Calculated properties

Crystal & Symmetry & Method & Remark & Highest Γ-point phonon frequency [cm^-1] \\
\hline
CBrAs & R3m & DFT-LDA & without LO-TO splitting & 1259 \\
monoclinic C$_7$H$_4$Cl$_2$Se & P2$_1$/m, no. 11 & r²SCAN+D3(BJ)-ATM & without LO-TO splitting & 3198 \\
RbBrF2 & R-3m & SevenNet-l3i5 (machine-learned potential) & doubtful: it relaxed to a cell whose proportions differ from the given one's by over 8%; without LO-TO splitting & 365 \\
rhombohedral FeHf$_2$NiO$_6$ & R3, no. 146 & SevenNet-0 (machine-learned potential) & without LO-TO splitting & 601 \\
orthorhombic Ag$_2$SSe$_2$Ti & Cmc2$_1$, no. 36 & PET-OMAD-S (machine-learned potential) & without LO-TO splitting & 389 \\
rhombohedral La$_2$MgSe$_6$Si & R$\bar{3}$, no. 148 & SevenNet-0 (machine-learned potential) & without LO-TO splitting & 258 \\
monoclinic CdPbS$_6$Sn$_4$ & P2/m, no. 10 & MACE-MPA-0 (machine-learned potential) & without LO-TO splitting & 240 \\
tetragonal AlCuMg$_2$S$_4$ & I$\bar{4}$2m, no. 121 & DFT (PBEsol) & without LO-TO splitting & 421 \\